DFT results

Formula  Symmetry  Case  Theory  Remark  Result
Au5Zn4Al  P4/mmm  (110) surface, film 4.5 angstroms in thickness  hybrid DFT (HSE06)  -  electron work function 4.6 eV
Mn3V3Si2  Pn-3m  -  DFT (PBEsol)  doubtful  crystal density 6.604 g cm⁻³; mean nearest-neighbour distance 2.481 angstrom; a-axis lattice constant 5.729 angstrom; average distance between Mn and its 8 nearest neighbours 2.481 angstrom; average distance between V and its 8 nearest neighbours 2.481 angstrom
Sn4S3Se2Te3  P3m1  neutral vacant selenium site (Va_Se) (site 2 of 2), 36-atom supercell, referenced to the pure elements  HSE06+D3(BJ)  doubtful: it includes the strain energy of another functional's geometry  defect formation energy 1.0 eV
Mn6Ga5Al  Cmmm  -  DFT (r2SCAN)  -  N(E) within ~0.4 eV of E_F 0.473 states/eV per atom; spin polarization around the Fermi energy -23.74 %; maximum spin magnetic moment on a single atom 3.035 Bohr magnetons
CaMg14Zr  P-6m2  neutral Ca-on-Mg antisite (next to 2 Ca and 10 Mg), 32-atom cell, from the pure elements  PET-OMat-S (machine-learned potential)  -  defect formation energy 0.4 eV
Pb3SnS4  R-3m  (10-10) surface, film 6.0 angstroms in thickness  DFT (PBEsol)  -  E_vac − E_CBM 4.2 eV
Ca2MgCu4Ga3  C222  lithium substitutional on copper (Li_Cu) (site 2 of 3), on 1 of 12 sublattice sites  DFT (r2SCAN)  -  a-axis lattice constant 5.930 angstrom; lattice constant b 5.952 angstrom; c 10.32 angstrom; average bond length at the dopant site (4 nearest neighbors) 2.521 angstrom; ΔV_atom/V_atom 0.792 %
Ge3C  R-3m  -  MACE-MPA-0 (machine-learned potential)  -  G_Hill 19.97 GPa; Hill Young's modulus E_H 54.36 GPa; C11 96.26 GPa; C12 47.64 GPa; C13 46.57 GPa; C33 115.5 GPa
TiCoSi  P21/m  -  DFT (r2SCAN)  -  N(E) within ~0.4 eV of E_F 0.686 states/eV per atom
La2Cd2PSbO2  P4mm  tin substitutional on antimony (Sn_Sb), on 1 of 4 sublattice sites  r2SCANh  doubtful  theoretical widest band gap in the vicinity of the Fermi level 0.647 eV; total spin moment per cell 1 Bohr magnetons
Ti3Cu6Al  Amm2  -  DFT-LDA  doubtful: it includes the strain energy of another functional's geometry  enthalpy of formation -0.1 eV atom⁻¹
YScAs  P4/nmm  (001) surface, 15.5 Å film  r2SCAN+SOC  -  surface energy σ 1.0 J m-2
Eu2H3Br  P-3m1  -  SevenNet-l3i5+D3(BJ) (machine-learned potential)  -  average volume per atom 16 Å^3/atom
VIr3  Pm-3m  Co substituting for Ir, 1 in 24  DFT (PBEsol)  -  N(E) within ~0.4 eV of E_F 0.664 states/eV per atom
Ag3In7Sn2  P3m1  neutral In-on-Sn antisite (next to 3 Ag, 3 In and 6 Sn), 36-atom cell  DFT-LDA  -  N(E) within ~0.4 eV of E_F 0.394 states/eV per atom
SnPtS2Se2  Cm  freestanding sheet, 2 layers thick  HISS  -  theoretical min. direct gap 2.030 eV
Co4ZnGa3  P4/mmm  (110) surface, film 4.0 angstroms in thickness  PET-OMat-S (machine-learned potential)  -  surface energy σ 1.5 J m-2
NaCl-type indium monoselenide  -  (001) surface, film 8.7 angstroms in thickness  DFT (PBEsol)  -  surface energy σ 0.3 J m-2
SrCaN4  C2  -  WC  -  N(E) within ~0.4 eV of E_F 0.453 states/eV per atom
WMo  -  (100) film, about 8 Å thick, with Nb for the outermost Mo  hybrid DFT (HSE06)  -  electron work function 4.0 eV
CsI4  P2_1/c  (001) surface, film 15.3 angstroms in thickness  DFT (r2SCAN)  -  surface energy σ 0.1 J m-2
VPdS2  P-6m2  -  r2SCAN+SOC  -  N(E) within ~0.4 eV of E_F 0.594 states/eV per atom
Hf2GaC  P6_3/mmc  zinc substitutional on gallium (Zn_Ga), on 1 of 8 sublattice sites  optB88-vdW  -  N(E) within ~0.4 eV of E_F 0.374 states/eV per atom
HfRhP  P31m  neutral vacant phosphorus site (Va_P) (next to 6 Hf and 3 Rh), 27 atoms/cell  PBEsol+DMFT  -  largest local d moment surviving at long times in the paramagnet 0.066 Bohr magnetons; largest unscreened (instantaneous) d-shell local moment 1.215 Bohr magnetons
Hf3Ru2Pd  P4/mmm  (110) surface, film 9.0 angstroms in thickness  BEEF-vdW  -  N(E) within ~0.2 eV of E_F 0.731 states/eV per atom
Ta3MoGa2C2  P3m1  (11-20) surface, film 7.7 angstroms in thickness  DFT (PBEsol)  -  N(E) within ~0.2 eV of E_F 0.648 states/eV per atom
ZrPdGe  Pnma  (001) surface, film 11.5 angstroms in thickness  DFT (PBEsol)  -  theoretical energy band gap 0.0 eV
Sr2CoAuN  P4/mmm  neutral Co-on-Au antisite, 30-atom cell, from the pure elements  PET-OMat-S (machine-learned potential)  -  defect formation energy 2.9 eV
AgFeZr2F11  C2/m  scandium substitutional on zirconium (Sc_Zr), on 1 of 4 sublattice sites  MN15  doubtful  theoretical widest band gap in the vicinity of the Fermi level 2.294 eV
MgLaSi2  I4_1/amd  (110) surface, film 4.5 angstroms in thickness  r2SCAN+SOC  -  N(E) within ~0.2 eV of E_F 0.441 states/eV per atom
Zr2Sn  I4/mcm  (101) surface, film 10.9 angstroms in thickness  DFT (PBEsol)  -  surface energy σ 1.6 J m-2
Tl4InI5  Immm  (010) surface, 13.7 Å film  hybrid DFT (HSE06)  -  theoretical min. direct gap 2.868 eV